formula; space group; method; remark; result
C14 Os2Y; -; DFT (r2SCAN); "not checked against measurements; the phonons aren't converged; the lattice has imaginary phonons at 295 K in one or more functionals"; "ρ₀λ product along a (constant mean free path approximation) 12.7 ×10⁻¹⁶ Ω m²; ρλ along the c axis at constant λ 7.81 ×10⁻¹⁶ Ω m²; (ρ₀λ)_avg, average over transport directions, constant mean free path 10.5 ×10⁻¹⁶ Ω m²"
orthorhombic CoYSi2; Cmcm; hybrid DFT (HSE06); not checked against measurements; "ρ₀λ product along a (constant mean free path approximation) 11.1 ×10⁻¹⁶ Ω m²; ρ₀λ product along b (constant mean free path approximation) 34.4 ×10⁻¹⁶ Ω m²; ρλ along the c axis at constant λ 8.76 ×10⁻¹⁶ Ω m²; (ρ₀λ)_avg, average over transport directions, constant mean free path 12.9 ×10⁻¹⁶ Ω m²"